Calculated properties

sodium magnesium aluminum fluoride (Na2MgAlF7) [Imma], neutral vacant F site (Va_F) (next to 1 Al and 1 Mg), vs. pure elements, 44 atoms/cell by optB88-vdW (remark: doubtful: it includes the strain energy of another functional's geometry) => defect formation enthalpy ΔHf 7.1 eV